Relaxed structures from a DFT study of a Si vacancy near the interface of SiO2 on the polar faces of 4H-SiC (model 3)

They can include metastable forms and reference structures, such as a clean host or a free molecule. Learned potentials proposed many of the starting structures, and made any amorphous part.

A periodic cell (C91H8O62Si118, net moment 2 μB), relaxed in r2SCAN:
279
Lattice="11.0972 0 0 -0.4268 11.089 0 -0.2774 0.1456 26.3739" pbc="T T T"
C 4.145 4.487 0.614
C 3.292 7.474 0.594
C 0.052 0.042 0.747
C 8.047 0.775 0.677
C 5.048 1.514 0.701
C 10.145 3.003 0.735
C 7.155 3.754 0.684
C 5.524 9.631 0.684
C 1.976 2.175 0.752
C 1.175 5.212 0.752
C 9.314 5.956 0.805
C 6.332 6.697 0.776
C 0.35 8.162 0.794
C 8.524 8.967 0.839
C 2.432 10.401 0.841
Si 3.735 2.741 1.235
Si 9.787 1.253 1.278
Si 6.755 2.016 1.315
Si 0.743 3.489 1.339
Si 8.866 4.232 1.333
Si 5.875 4.97 1.322
Si 2.889 5.731 1.274
Si 5.029 7.927 1.312
Si 4.207 10.874 1.288
Si -0.086 6.446 1.374
Si 8.045 7.185 1.371
Si 2.047 8.648 1.375
Si 10.246 9.434 1.408
Si 7.187 10.172 1.379
Si 1.641 0.534 1.618
C 9.745 1.264 3.204
C 6.746 2.013 3.204
C 3.743 2.749 3.163
C 0.766 3.49 3.233
C 8.879 4.22 3.23
C 5.894 4.966 3.221
C 2.915 5.721 3.187
C 5.03 7.924 3.213
C 4.191 10.878 3.207
C -0.075 6.448 3.259
C 8.035 7.191 3.264
C 2.061 8.657 3.262
C 10.195 9.412 3.284
C 7.178 10.152 3.253
C 1.631 0.532 3.407
Si 5.456 3.243 3.827
Si 2.482 3.991 3.824
Si 6.32 0.298 3.867
Si 3.361 1.036 3.884
Si 0.328 1.782 3.904
Si 8.455 2.499 3.85
Si 10.583 4.725 3.873
Si 7.616 5.439 3.894
Si 4.618 6.195 3.857
Si 1.636 6.934 3.873
Si 9.747 7.684 3.889
Si 6.742 8.418 3.865
Si 3.765 9.156 3.868
Si 0.785 9.875 3.944
Si 8.896 10.638 3.872
C 8.45 2.489 5.748
C 5.454 3.243 5.722
C 2.493 3.993 5.721
C 6.319 0.309 5.775
C 3.341 1.034 5.77
C 0.332 1.781 5.782
C 10.612 4.735 5.77
C 7.644 5.416 5.837
C 4.637 6.185 5.768
C 1.644 6.945 5.763
C 9.741 7.683 5.778
C 6.743 8.414 5.756
C 3.766 9.161 5.763
C 0.776 9.891 5.816
C 8.883 10.626 5.758
Si 1.62 0.546 6.4
Si 9.72 1.258 6.371
Si 6.735 2.056 6.394
Si 3.753 2.762 6.367
Si 0.796 3.51 6.368
Si 5.915 4.928 6.411
Si 2.917 5.71 6.378
Si -0.065 6.465 6.389
Si 8.032 7.183 6.389
Si 5.04 7.917 6.386
Si 2.063 8.666 6.411
Si 10.157 9.405 6.412
Si 7.168 10.148 6.379
Si 4.186 10.889 6.389
Si 8.975 4.151 6.495
C 9.701 1.275 8.236
C 3.708 2.764 8.245
C 0.773 3.535 8.244
C 1.596 0.556 8.29
C 6.689 2.199 8.311
C 5.934 4.824 8.325
C 2.897 5.724 8.263
C -0.051 6.51 8.271
C 8.011 7.23 8.261
C 5.033 7.895 8.27
C 2.052 8.685 8.298
C 10.144 9.427 8.301
C 7.142 10.189 8.261
C 4.167 10.889 8.266
Si 10.11 3.051 8.698
Si 10.978 0.07 8.923
Si 7.983 0.855 8.866
Si 4.976 1.546 8.878
Si 2.018 2.284 8.909
Si 4.137 4.466 8.898
Si 1.188 5.254 8.902
Si 9.338 6.062 8.887
Si 6.336 6.652 8.889
Si 3.315 7.437 8.923
Si 0.342 8.22 8.945
Si 8.435 8.949 8.927
Si 5.446 9.649 8.887
Si 2.456 10.411 8.915
C 6.74 3.638 8.96
C 7.056 3.742 10.481
C 10.09 3.037 10.627
C 7.972 0.784 10.725
C 10.958 0.087 10.828
C 4.948 1.535 10.751
C 2.006 2.3 10.812
C 4.1 4.493 10.779
C 1.151 5.262 10.796
C 9.3 6.023 10.758
C 6.304 6.721 10.754
C 3.282 7.441 10.831
C 8.434 8.927 10.834
C 5.423 9.657 10.77
C 2.431 10.416 10.807
C 0.319 8.229 10.862
Si 6.678 2.03 11.241
Si 8.814 4.268 11.179
Si 5.832 4.987 11.27
Si 1.58 0.572 11.43
Si 9.634 1.328 11.373
Si 0.688 3.537 11.357
Si 8.003 7.183 11.436
Si 5.006 7.927 11.39
Si 7.131 10.155 11.383
Si 4.144 10.896 11.389
Si 3.722 2.786 11.464
Si 2.842 5.713 11.47
Si -0.106 6.5 11.458
Si 2.031 8.709 11.489
Si 10.128 9.458 11.511
C 8.845 4.264 13.026
C 6.682 2.022 13.052
C 5.829 4.992 13.087
C 0.659 3.532 13.247
C 1.579 0.605 13.312
C 9.585 1.328 13.307
C 5.005 7.894 13.264
C 7.113 10.13 13.256
C 4.164 10.898 13.272
C 3.757 2.795 13.44
C 2.837 5.69 13.426
C -0.09 6.502 13.378
C 8.004 7.128 13.359
C 2.057 8.739 13.421
C 10.129 9.482 13.472
Si 6.297 0.359 13.755
Si 0.206 1.811 13.813
Si 8.254 2.676 13.804
Si 10.454 4.768 13.83
Si 7.509 5.278 13.836
Si 4.61 6.146 13.848
Si 6.716 8.37 13.843
Si 3.332 1.039 13.914
Si 5.62 3.316 13.869
Si 2.344 3.929 14.014
Si 1.629 7.012 14.028
Si 9.691 7.702 14.012
Si 3.83 9.176 13.961
Si 8.752 10.689 13.978
Si 0.781 10.011 14.062
C 7.155 3.748 15.068
O 6.428 0.602 15.37
O 0.052 1.871 15.426
O 3.396 0.859 15.538
O 10.121 4.814 15.465
O 4.851 5.932 15.459
H 9.682 7.671 15.495
O 6.683 8.268 15.469
O 1.995 3.651 15.644
O 4.201 9.165 15.592
O 8.433 10.717 15.614
O 1.784 7.234 15.661
O 0.987 10.258 15.709
H 7.177 3.744 16.153
Si 7.083 11.134 16.437
Si 0.968 2.656 16.495
Si 5.522 8.761 16.488
Si 2.37 0.183 16.591
Si 10.459 4.893 17.049
Si 4.69 6.045 17.056
Si 1.846 6.752 17.205
O 1.665 1.464 17.323
O 6.268 9.979 17.26
O 0.541 5.892 17.41
O 7.892 1.219 17.46
O -0.046 3.446 17.476
O 3.15 5.848 17.456
O 5.173 7.54 17.492
O 5.497 4.871 17.798
O 2.695 10.543 17.808
O 9.294 5.498 18.006
O 1.823 7.819 18.421
Si 7.599 1.675 18.961
O 7.034 3.188 19.014
Si 5.715 4.104 19.204
Si 9.618 6.248 19.437
O 10.509 7.622 19.429
Si 2.578 10.523 19.424
O 4.46 3.166 19.621
O 6.529 0.685 19.688
Si 0.912 8.194 19.722
O 8.995 1.607 19.782
O 1.163 9.805 19.84
O 3.842 9.612 19.901
O 8.175 6.656 20.022
O 3.063 0.928 20.068
O 10.417 5.138 20.33
O 5.965 5.215 20.349
O 5.884 7.868 20.511
Si 3.846 2.175 20.76
Si 6.767 6.545 20.797
Si 4.78 8.934 21.033
O 1.361 7.598 21.174
Si 6.282 0.602 21.301
Si 9.06 1.676 21.391
O 5.029 1.546 21.673
O 5.582 10.159 21.749
O 2.922 3.044 21.755
O 9.441 3.165 21.842
Si 10.366 4.484 21.809
O 10.126 0.631 22.001
O 7.608 1.23 21.987
O 3.813 8.136 22.043
O 2.823 5.694 22.099
Si 2.479 7.267 22.302
O 0.707 4.16 22.445
O 7.098 6.379 22.379
Si 2.311 4.253 22.631
O 9.639 5.564 22.745
O 8.757 9.617 23.272
Si 8.259 5.984 23.425
Si 9.513 11.041 23.449
O 2.032 7.584 23.866
O -0.112 11.015 24.114
O 2.725 4.183 24.213
O 8.676 7.257 24.313
Si 8.072 8.721 24.435
O 9.042 0.815 24.47
O 7.793 4.888 24.491
O 6.465 8.602 24.531
O 5.3 4.124 24.616
O 7.154 2.415 24.675
O 3.975 9.103 24.692
O 5.975 11.089 24.674
O 4.099 6.398 24.764
Si 3.938 4.815 25.116
Si 3.186 7.721 25.057
Si 7.607 0.977 25.199
Si 6.779 3.866 25.204
Si 5.4 9.661 25.201
Si 0.838 0.383 25.564
O 1.377 1.959 25.705
O 8.555 9.409 25.808
O 1.764 10.541 25.789
H 4.779 1.639 25.976
H 9.897 3.176 26.01
H 0.848 5.355 26.027
H 9.062 6.121 26.09
H 6.079 6.841 26.055
H 0.073 8.316 26.07

A periodic cell (C91H8O62Si118, charge -1, net moment 3 μB), relaxed in r2SCAN:
279
Lattice="11.0972 0 0 -0.4268 11.089 0 -0.2774 0.1456 26.3739" pbc="T T T"
C 4.115 4.483 0.608
C 3.265 7.471 0.59
C 0.027 0.042 0.749
C 8.023 0.777 0.671
C 5.02 1.513 0.701
C 10.121 3 0.735
C 7.128 3.751 0.677
C 5.501 9.63 0.678
C 1.951 2.174 0.761
C 1.148 5.207 0.755
C 9.292 5.951 0.793
C 6.306 6.695 0.757
C 0.323 8.157 0.796
C 8.503 8.971 0.818
C 2.404 10.396 0.838
Si 3.709 2.739 1.249
Si 9.76 1.253 1.287
Si 6.728 2.015 1.319
Si 8.84 4.228 1.332
Si 5.844 4.967 1.312
Si 2.86 5.725 1.278
Si 8.024 7.19 1.344
Si 5.006 7.924 1.306
Si 4.178 10.872 1.286
Si 0.716 3.486 1.352
Si -0.113 6.439 1.381
Si 2.019 8.644 1.378
Si 10.221 9.434 1.411
Si 7.168 10.172 1.373
Si 1.616 0.531 1.624
C 9.715 1.265 3.207
C 6.717 2.005 3.201
C 3.717 2.747 3.173
C 0.734 3.487 3.242
C 8.841 4.22 3.22
C 5.857 4.961 3.196
C 2.884 5.713 3.189
C 8.012 7.202 3.226
C 5.003 7.918 3.201
C 7.159 10.148 3.237
C 4.158 10.87 3.194
C -0.106 6.439 3.263
C 2.03 8.648 3.26
C 10.17 9.413 3.283
C 1.604 0.53 3.411
Si 5.438 3.238 3.847
Si 2.45 3.983 3.843
Si 7.57 5.461 3.842
Si 6.718 8.417 3.849
Si 6.293 0.284 3.857
Si 3.337 1.033 3.891
Si 0.298 1.779 3.917
Si 8.418 2.496 3.866
Si 10.542 4.716 3.887
Si 4.589 6.187 3.853
Si 1.606 6.925 3.881
Si 9.72 7.683 3.884
Si 3.736 9.149 3.862
Si 0.761 9.872 3.948
Si 8.87 10.641 3.878
C 6.287 0.25 5.733
C 5.45 3.234 5.74
C 2.45 3.982 5.741
C 7.576 5.468 5.731
C 6.719 8.405 5.734
C 3.732 9.143 5.75
C 3.327 1.03 5.771
C 0.309 1.774 5.789
C 8.409 2.499 5.759
C 10.535 4.72 5.793
C 4.604 6.178 5.762
C 1.61 6.926 5.771
C 9.719 7.686 5.77
C 0.759 9.888 5.817
C 8.86 10.638 5.765
Si 1.607 0.545 6.407
Si 9.692 1.284 6.395
Si 3.749 2.762 6.38
Si 0.738 3.501 6.398
Si 8.804 4.22 6.405
Si 5.904 4.935 6.394
Si 2.895 5.696 6.387
Si -0.103 6.449 6.397
Si 8.007 7.191 6.367
Si 5.015 7.913 6.373
Si 2.037 8.651 6.411
Si 10.138 9.411 6.413
Si 7.145 10.13 6.367
Si 4.167 10.868 6.379
Si 6.697 1.945 6.499
C 8.027 7.217 8.247
C 7.145 10.11 8.241
C 4.154 10.853 8.246
C 1.602 0.554 8.295
C 9.697 1.285 8.26
C 3.733 2.768 8.251
C 0.714 3.518 8.281
C 8.689 4.263 8.322
C 6.033 4.91 8.318
C 2.922 5.699 8.273
C -0.084 6.469 8.282
C 5.013 7.912 8.257
C 2.034 8.662 8.298
C 10.146 9.426 8.3
Si 7.912 0.807 8.779
Si 5.085 1.514 8.789
Si 10.974 0.073 8.926
Si 2.035 2.286 8.915
Si 10.069 3.008 8.886
Si 4.219 4.452 8.898
Si 1.191 5.23 8.912
Si 9.292 5.996 8.886
Si 6.335 6.719 8.872
Si 3.314 7.427 8.918
Si 0.329 8.199 8.941
Si 8.443 8.93 8.912
Si 5.443 9.648 8.87
Si 2.458 10.401 8.907
C 7.26 4.168 8.967
C 7.179 3.844 10.486
C 8.009 0.784 10.692
C 4.984 1.551 10.714
C 6.324 6.749 10.743
C -0.113 0.08 10.836
C 2.04 2.301 10.822
C 10.143 3.006 10.757
C 4.15 4.497 10.783
C 1.179 5.253 10.812
C 9.328 6.016 10.765
C 3.303 7.443 10.829
C 8.458 8.924 10.826
C 5.442 9.667 10.754
C 2.455 10.419 10.801
C 0.34 8.227 10.863
Si 6.725 2.059 11.142
Si 8.881 4.277 11.272
Si 5.882 5.014 11.267
Si 1.608 0.573 11.428
Si 9.656 1.302 11.403
Si 3.764 2.781 11.444
Si 0.737 3.526 11.402
Si 8.027 7.185 11.433
Si 5.027 7.945 11.379
Si 7.157 10.169 11.356
Si 4.174 10.921 11.359
Si 2.877 5.711 11.466
Si -0.08 6.498 11.458
Si 2.054 8.714 11.481
Si 10.149 9.457 11.505
C 6.726 2.06 12.986
C 8.901 4.286 13.099
C 5.868 5.013 13.087
C 7.142 10.146 13.239
C 1.609 0.61 13.316
C 9.611 1.326 13.337
C 0.71 3.539 13.288
C 5.033 7.91 13.256
C 4.199 10.915 13.251
C 3.797 2.805 13.438
C 2.873 5.699 13.433
C -0.057 6.511 13.382
C 8.03 7.141 13.364
C 2.085 8.747 13.421
C 10.155 9.485 13.476
Si 6.335 0.393 13.705
Si 0.238 1.816 13.829
Si 8.28 2.681 13.809
Si 5.653 3.324 13.84
Si 4.645 6.163 13.841
Si 6.743 8.391 13.829
Si 3.369 1.048 13.901
Si 10.511 4.781 13.866
Si 7.538 5.291 13.862
Si 3.86 9.195 13.941
Si 2.394 3.936 14.031
Si 1.658 7.02 14.026
Si 9.719 7.709 14.013
Si 8.776 10.691 13.981
Si 0.809 10.017 14.058
C 7.16 3.737 15.071
O 6.467 0.647 15.326
O 0.097 1.875 15.447
O 3.43 0.86 15.53
O 10.201 4.84 15.504
O 4.883 5.962 15.458
H 9.709 7.673 15.498
O 6.705 8.298 15.46
O 4.212 9.175 15.582
O 8.449 10.712 15.621
O 2.052 3.657 15.672
O 1.779 7.222 15.669
O 1.015 10.261 15.711
H 7.164 3.711 16.155
Si 7.093 11.16 16.409
Si 1.018 2.661 16.508
Si 5.539 8.787 16.47
Si 2.406 0.184 16.579
Si 10.516 4.893 17.085
Si 4.728 6.075 17.051
Si 1.873 6.765 17.215
O 6.262 10.021 17.238
O 1.714 1.463 17.331
O 7.892 1.243 17.446
O 0.003 3.44 17.504
O 0.598 5.879 17.489
O 3.193 5.888 17.471
O 5.213 7.569 17.49
O 5.53 4.896 17.795
O 2.73 10.543 17.801
O 9.33 5.501 18.019
O 1.84 7.852 18.417
Si 7.601 1.68 18.95
O 7.044 3.196 19.024
Si 5.729 4.122 19.197
Si 9.634 6.27 19.44
O 10.518 7.649 19.426
Si 2.59 10.537 19.411
O 4.468 3.188 19.609
O 6.528 0.691 19.677
Si 0.922 8.22 19.713
O 8.997 1.599 19.771
O 1.167 9.833 19.828
O 3.841 9.62 19.91
O 8.184 6.675 20.012
O 3.075 0.944 20.052
O 5.975 5.23 20.347
O 10.427 5.173 20.352
O 5.894 7.885 20.508
Si 3.851 2.193 20.744
Si 6.777 6.561 20.79
Si 4.783 8.941 21.035
O 1.369 7.627 21.166
Si 6.28 0.613 21.29
Si 9.058 1.68 21.38
O 5.032 1.563 21.661
O 2.921 3.057 21.737
O 5.58 10.173 21.747
O 9.432 3.175 21.817
Si 10.36 4.491 21.816
O 10.121 0.64 21.999
O 7.605 1.241 21.974
O 3.823 8.13 22.041
O 2.802 5.7 22.089
Si 2.477 7.277 22.299
O 0.699 4.148 22.443
O 7.107 6.393 22.37
Si 2.302 4.256 22.623
O 9.634 5.553 22.77
O 8.738 9.624 23.256
Si 8.249 5.989 23.433
Si 9.494 11.048 23.447
O 2.018 7.594 23.856
O -0.134 11.021 24.116
O 2.709 4.179 24.203
O 8.666 7.268 24.309
Si 8.055 8.731 24.425
O 9.016 0.824 24.457
O 7.76 4.897 24.487
O 6.448 8.609 24.518
O 5.275 4.124 24.61
O 7.134 2.419 24.662
O 3.959 9.098 24.686
O 5.954 11.091 24.667
O 4.069 6.394 24.756
Si 3.913 4.811 25.119
Si 3.164 7.721 25.06
Si 7.584 0.982 25.198
Si 6.753 3.865 25.204
Si 5.381 9.662 25.201
Si 0.812 0.384 25.572
O 1.356 1.958 25.709
O 8.539 9.428 25.79
O 1.733 10.534 25.785
H 4.748 1.645 25.976
H 9.88 3.17 26.011
H 0.818 5.346 26.03
H 6.046 6.838 26.036
H 9.058 6.107 26.079
H 0.041 8.308 26.072

A periodic cell (C91H8O62Si118, charge +1, net moment 1 μB), relaxed in r2SCAN:
279
Lattice="11.0972 0 0 -0.4268 11.089 0 -0.2774 0.1456 26.3739" pbc="T T T"
C 4.116 4.478 0.608
C 3.266 7.466 0.591
C 8.025 0.77 0.673
C 5.021 1.507 0.703
C 10.122 2.995 0.737
C 7.129 3.746 0.681
C 5.501 9.624 0.68
C 0.028 0.037 0.751
C 1.951 2.168 0.763
C 1.149 5.203 0.754
C 9.291 5.944 0.801
C 6.305 6.686 0.765
C 0.323 8.151 0.794
C 8.502 8.963 0.819
C 2.404 10.391 0.842
Si 3.71 2.737 1.237
Si 9.761 1.246 1.274
Si 6.731 2.009 1.303
Si 0.717 3.482 1.343
Si 8.84 4.221 1.327
Si 5.842 4.958 1.306
Si 2.862 5.722 1.268
Si 8.023 7.184 1.339
Si 5.003 7.918 1.298
Si 4.18 10.863 1.275
Si -0.112 6.434 1.374
Si 2.02 8.636 1.369
Si 10.221 9.428 1.4
Si 7.165 10.165 1.364
Si 1.615 0.525 1.619
C 9.716 1.262 3.213
C 6.718 1.998 3.205
C 3.719 2.743 3.179
C 0.735 3.484 3.243
C 8.843 4.213 3.231
C 5.856 4.953 3.207
C 2.884 5.709 3.19
C 8.012 7.196 3.229
C 5.003 7.912 3.204
C 7.158 10.142 3.242
C 4.159 10.864 3.2
C -0.105 6.434 3.264
C 2.03 8.643 3.261
C 10.17 9.407 3.282
C 1.605 0.525 3.411
Si 6.291 0.274 3.834
Si 8.42 2.49 3.845
Si 5.437 3.231 3.827
Si 2.449 3.983 3.833
Si 7.571 5.458 3.84
Si 4.586 6.184 3.848
Si 6.717 8.408 3.84
Si 3.334 1.027 3.88
Si 0.303 1.776 3.906
Si 10.546 4.715 3.88
Si 1.606 6.92 3.875
Si 9.722 7.678 3.877
Si 3.735 9.14 3.853
Si 0.761 9.866 3.94
Si 8.874 10.632 3.867
C 6.288 0.254 5.744
C 2.452 3.981 5.741
C 7.577 5.467 5.736
C 6.718 8.403 5.735
C 3.323 1.026 5.77
C 0.31 1.774 5.788
C 8.407 2.493 5.785
C 5.45 3.225 5.768
C 10.537 4.716 5.795
C 4.606 6.172 5.765
C 1.612 6.923 5.772
C 9.721 7.682 5.771
C 3.734 9.138 5.751
C 0.759 9.884 5.816
C 8.863 10.632 5.763
Si 6.703 1.957 6.344
Si 1.601 0.539 6.397
Si 9.707 1.27 6.376
Si 3.729 2.756 6.363
Si 0.74 3.501 6.393
Si 8.812 4.239 6.413
Si 5.911 4.951 6.404
Si 2.896 5.696 6.386
Si -0.1 6.449 6.397
Si 8.011 7.192 6.366
Si 5.016 7.907 6.371
Si 2.035 8.645 6.408
Si 10.143 9.402 6.408
Si 7.155 10.114 6.351
Si 4.151 10.856 6.363
C 9.679 1.298 8.246
C 3.753 2.767 8.239
C 8.025 7.223 8.249
C 7.141 10.12 8.236
C 4.152 10.857 8.242
C 1.594 0.557 8.292
C 0.724 3.518 8.28
C 8.696 4.278 8.325
C 6.037 4.914 8.323
C 2.927 5.696 8.275
C -0.081 6.471 8.285
C 5.014 7.912 8.257
C 2.037 8.661 8.298
C 10.146 9.427 8.3
Si 8.015 0.72 8.835
Si 4.945 1.477 8.847
Si 10.979 0.061 8.935
Si 2.022 2.284 8.925
Si 10.075 3.029 8.893
Si 4.229 4.468 8.909
Si 1.195 5.236 8.922
Si 9.298 6.008 8.898
Si 6.338 6.722 8.883
Si 3.314 7.424 8.928
Si 8.454 8.919 8.923
Si 5.437 9.63 8.88
Si 2.438 10.39 8.917
C 7.269 4.177 8.974
Si 0.331 8.196 8.951
C 7.185 3.852 10.49
C 7.991 0.795 10.681
C 5.005 1.549 10.7
C 6.326 6.752 10.749
C 10.979 0.085 10.835
C 2.047 2.303 10.822
C 10.145 3.013 10.756
C 4.154 4.501 10.786
C 1.181 5.257 10.817
C 9.33 6.025 10.771
C 3.302 7.444 10.833
C 8.456 8.931 10.829
C 5.44 9.662 10.755
C 2.456 10.422 10.802
C 0.34 8.231 10.867
Si 6.733 2.091 11.17
Si 8.886 4.288 11.285
Si 5.884 5.022 11.28
Si 1.606 0.576 11.44
Si 9.666 1.318 11.413
Si 0.741 3.534 11.414
Si 8.028 7.187 11.45
Si 5.023 7.936 11.395
Si 7.145 10.156 11.372
Si 4.176 10.903 11.375
Si 3.764 2.799 11.457
Si 2.876 5.715 11.483
Si -0.077 6.503 11.474
Si 2.053 8.713 11.495
Si 10.15 9.457 11.521
C 6.725 2.063 12.991
C 8.902 4.289 13.104
C 5.869 5.016 13.094
C 7.141 10.15 13.239
C 1.606 0.613 13.316
C 9.606 1.327 13.33
C 0.708 3.542 13.288
C 5.032 7.912 13.262
C 4.199 10.921 13.25
C 3.799 2.801 13.43
C 2.874 5.699 13.439
C -0.056 6.514 13.39
C 8.031 7.144 13.372
C 2.086 8.751 13.422
C 10.155 9.489 13.478
Si 6.335 0.394 13.718
Si 0.237 1.82 13.836
Si 8.281 2.688 13.82
Si 6.741 8.391 13.844
Si 3.364 1.048 13.912
Si 5.654 3.331 13.852
Si 10.51 4.785 13.882
Si 7.539 5.294 13.874
Si 4.645 6.165 13.86
Si 2.391 3.936 14.04
Si 1.661 7.024 14.043
Si 9.721 7.712 14.027
Si 3.858 9.196 13.953
Si 8.777 10.693 13.991
Si 0.809 10.018 14.069
C 7.16 3.737 15.076
O 6.475 0.658 15.327
O 0.082 1.881 15.446
O 3.43 0.856 15.53
O 10.184 4.836 15.507
O 4.895 5.958 15.465
H 9.71 7.683 15.509
O 6.703 8.308 15.467
O 4.218 9.19 15.581
O 8.446 10.718 15.619
O 2.052 3.644 15.665
O 1.793 7.237 15.672
O 1.016 10.264 15.71
H 7.163 3.713 16.162
Si 7.096 11.172 16.426
Si 1.009 2.659 16.517
Si 5.537 8.795 16.485
Si 2.408 0.181 16.594
Si 10.506 4.897 17.095
Si 4.73 6.074 17.067
Si 1.876 6.768 17.224
O 6.26 10.032 17.241
O 1.707 1.46 17.327
O 7.902 1.255 17.448
O -0.003 3.443 17.502
O 0.596 5.882 17.46
O 3.191 5.879 17.459
O 5.203 7.575 17.49
O 5.538 4.901 17.804
O 2.734 10.539 17.804
O 9.326 5.509 18.023
O 1.843 7.848 18.424
Si 7.609 1.688 18.959
O 7.05 3.201 19.023
Si 5.733 4.122 19.21
O 10.519 7.648 19.422
Si 2.594 10.536 19.422
Si 9.629 6.275 19.451
O 4.471 3.187 19.608
O 6.54 0.691 19.677
Si 0.92 8.221 19.719
O 9.007 1.608 19.774
O 1.169 9.832 19.829
O 3.845 9.618 19.912
O 3.079 0.945 20.049
O 8.181 6.68 20.021
O 5.979 5.227 20.36
O 10.424 5.172 20.353
O 5.888 7.88 20.517
Si 3.857 2.192 20.746
Si 6.776 6.561 20.802
Si 4.783 8.942 21.044
O 1.365 7.624 21.17
Si 6.287 0.61 21.291
Si 9.064 1.683 21.383
O 5.04 1.563 21.66
O 2.929 3.055 21.741
O 9.432 3.177 21.83
Si 10.363 4.491 21.817
O 5.583 10.172 21.753
O 10.129 0.642 22
O 7.614 1.235 21.98
O 2.811 5.7 22.095
O 3.818 8.139 22.054
Si 2.476 7.276 22.296
O 0.703 4.148 22.442
O 7.111 6.396 22.384
Si 2.304 4.254 22.617
O 9.644 5.556 22.778
O 8.739 9.62 23.26
Si 8.259 5.99 23.436
Si 9.499 11.043 23.44
O 2.017 7.584 23.861
O -0.13 11.009 24.116
O 2.708 4.179 24.205
O 8.671 7.262 24.329
Si 8.06 8.725 24.425
O 9.029 0.814 24.468
O 7.771 4.899 24.501
O 6.452 8.601 24.531
O 5.279 4.117 24.617
O 7.142 2.415 24.672
O 3.955 9.099 24.695
O 5.955 11.089 24.674
O 4.081 6.393 24.768
Si 3.165 7.716 25.049
Si 3.915 4.808 25.106
Si 7.592 0.974 25.188
Si 6.761 3.865 25.195
Si 5.383 9.657 25.192
Si 0.816 0.38 25.562
O 1.359 1.954 25.716
O 8.539 9.427 25.797
O 1.736 10.531 25.793
H 4.749 1.639 25.977
H 9.879 3.167 26.012
H 0.82 5.342 26.029
H 6.044 6.826 26.043
H 9.051 6.097 26.085
H 0.043 8.299 26.07
